DFT results

cubic Ca3MgN (Pm-3m, cubic)
functional: SOGGA
bulk elastic modulus: 45 GPa

tetragonal LuRuIn5 (P4/mmm, tetragonal)
functional: PET-MAD-S 1.6 (machine-learned potential)
bulk elastic modulus: 77 GPa

rock-salt sodium bromide
functional: DFT (PBEsol)
bulk elastic modulus: 22 GPa
experiment: bulk modulus = 20.7 GPa (rock salt, 300 K, adiabatic, from single-crystal constants, ultrasonic pulse)

tetragonal GdAgGa2Al (I-4m2, tetragonal)
functional: r2SCAN meta-GGA
bulk elastic modulus: 89 GPa

monoclinic Ba3SrC8 (C2, monoclinic)
functional: PET-OMat-S (machine-learned potential)
bulk elastic modulus: 40 GPa

cubic Cs2CdGeCl6 (Fm-3m, cubic)
functional: DFT (PBEsol)
bulk elastic modulus: 33 GPa

orthorhombic La2CuNi2 (Immm, orthorhombic)
functional: DFT (PBEsol)
bulk elastic modulus: 85 GPa

trigonal Zn4SSeTe2 (P3m1, trigonal)
functional: SevenNet-l3i5 (machine-learned potential)
bulk elastic modulus: 50 GPa

monoclinic SnZrSi2O7 (C2, monoclinic)
functional: DFT (PBEsol)
bulk elastic modulus: 119 GPa

hexagonal CsBeAs (P-6m2, hexagonal)
functional: DFT (PBEsol)
bulk elastic modulus: 40 GPa

monoclinic sulfurous dichloride (SOCl2) (P21/m, monoclinic)
functional: rVV10
bulk elastic modulus: 11 GPa

cubic Ti3SnC (Pm-3m, cubic)
functional: r2SCAN meta-GGA
bulk elastic modulus: 158 GPa